r²SCAN+rVV10 gives YIrSn [P-62m] a formation enthalpy of -0.9 eV per atom.
r²SCAN+rVV10 predicts that SnP2S6 [C2] has a formation enthalpy of -0.3 eV per atom.